Computed values

formula; symmetry; functional; result; experiment
hexagonal Ni3CuGe2; P6/mmm; PBEsol; "crystal density 7.92 g/cm³; energy relative to the most stable decomposition products 169 meV atom⁻¹; electronic DOS g(EF) 0.51 per eV per atom"; -
cubic Lu4Bi3Te; Pm-3m; r2SCAN+rVV10; "crystal density 10.43 g/cm³; energy relative to the most stable decomposition products -13 meV atom⁻¹; cohesion energy 4.59 eV/atom; electronic DOS g(EF) 0.23 per eV per atom"; -
Ag2NiO3; C2/m; r2SCAN+U; "crystal density 7.17 g/cm³; energy relative to the most stable decomposition products 44 meV atom⁻¹; electronic DOS g(EF) 0.10 per eV per atom"; -
GeS; R3m; r2SCAN+D4; "crystal density 4.19 g/cm³; energy relative to the most stable decomposition products 95 meV atom⁻¹"; GeS (amorphous): density 3.31 g/cm³ (freshly precipitated powder)
cubic Be4TeSe3; P-43m; r2SCAN; "crystal density 4.49 g/cm³; energy relative to the most stable decomposition products 34 meV atom⁻¹; cohesion energy 3.92 eV/atom"; -
MgAl2SiF12; R-3; r2SCAN; "crystal density 3.21 g/cm³; energy relative to the most stable decomposition products 92 meV atom⁻¹; cohesion energy 5.16 eV/atom"; -
orthorhombic SrMgZn2O4; Pmn21; r2SCAN; "crystal density 4.67 g/cm³; energy relative to the most stable decomposition products 84 meV atom⁻¹; cohesion energy 4.46 eV/atom"; -
TiGe2O6; P-31m; r2SCAN; "crystal density 5.57 g/cm³; energy relative to the most stable decomposition products 68 meV atom⁻¹; cohesion energy 5.53 eV/atom"; -
monoclinic OsAs4; P21/c; r2SCAN+rVV10; "crystal density 8.70 g/cm³; energy relative to the most stable decomposition products 80 meV atom⁻¹; cohesion energy 4.26 eV/atom"; -
tetragonal BaN4; P42/mnm; r2SCAN; "crystal density 3.36 g/cm³; cohesion energy 4.57 eV/atom; electronic DOS g(EF) 0.493 per eV per atom"; -
monoclinic CuMgHg2GaTe5; C2; r2SCAN; "crystal density 6.26 g/cm³; energy relative to the most stable decomposition products 26 meV atom⁻¹; cohesion energy 2.48 eV/atom"; -
hexagonal Rb10Pt9S14; P63/mmc; r2SCAN; "crystal density 5.63 g/cm³; cohesion energy 3.94 eV/atom"; -